Calculated properties

[DFT (r2SCAN)] Gd5In3O (I4/mcm, no. 140): average self-force constant of Gd = 89 N/m, average self-force constant of In = 70 N/m, average self-force constant of O = 120 N/m
[r2SCAN+rVV10] ZnGa2Te3S (P1, no. 1): average self-force constant of Zn = 87 N/m, average self-force constant of Ga = 139 N/m, average self-force constant of Te = 119 N/m, average self-force constant of S = 129 N/m
[DFT (r2SCAN)] Ba2YNbO6 (I4/m, no. 87): average self-force constant of Ba = 89 N/m, average self-force constant of Y = 254 N/m, average self-force constant of Nb = 425 N/m, average self-force constant of O = 156 N/m
[r2SCAN+rVV10] BaLu2Te4 (Pnma, no. 62): average self-force constant of Ba = 58 N/m, average self-force constant of Lu = 101 N/m, average self-force constant of Te = 85 N/m
[DFT (r2SCAN)] Y2Te4O11 (C2/c): average self-force constant of Y = 205 N/m, average self-force constant of Te = 466 N/m, average self-force constant of O = 203 N/m
[DFT (r2SCAN)] CsPO2N2H4 (P43212): average self-force constant of Cs = 37 N/m, average self-force constant of P = 983 N/m, average self-force constant of O = 338 N/m, average self-force constant of N = 689 N/m, average self-force constant of H = 261 N/m
[DFT (r2SCAN)] LaSn (Cmcm, no. 63): average self-force constant of La = 83 N/m, average self-force constant of Sn = 77 N/m
[DFT (r2SCAN)] BaZrO3 (R-3c): average self-force constant of Ba = 91 N/m, average self-force constant of Zr = 342 N/m, average self-force constant of O = 154 N/m
[DFT (r2SCAN)] Mg5Si2O8F2 (P21/c, no. 14): average self-force constant of Mg = 175 N/m, average self-force constant of Si = 771 N/m, average self-force constant of O = 305 N/m, average self-force constant of F = 114 N/m
[DFT (r2SCAN)] Sr2SnN2 (Cmce): average self-force constant of Sr = 100 N/m, average self-force constant of Sn = 206 N/m, average self-force constant of N = 125 N/m
[DFT (r2SCAN)] EuPtSi (P213): average self-force constant of Eu = 64 N/m, average self-force constant of Pt = 185 N/m, average self-force constant of Si = 183 N/m
[r2SCAN+rVV10] HfS2 (R-3m): average self-force constant of Hf = 189 N/m, average self-force constant of S = 139 N/m
[r2SCAN+rVV10] Ba6PdS5 (C2/m, no. 12): average self-force constant of Ba = 68 N/m, average self-force constant of Pd = 31 N/m, average self-force constant of S = 60 N/m
[DFT (r2SCAN)] Ag2CuP2O7 (C2/c, no. 15): average self-force constant of Ag = 66 N/m, average self-force constant of Cu = 229 N/m, average self-force constant of P = 964 N/m, average self-force constant of O = 345 N/m
[r2SCAN+rVV10] Sn7Te10 (R-3m, no. 166): average self-force constant of Sn = 71 N/m, average self-force constant of Te = 68 N/m
[DFT (r2SCAN)] scheelite-type HoVO4: average self-force constant of Ho = 200 N/m, average self-force constant of V = 722 N/m, average self-force constant of O = 238 N/m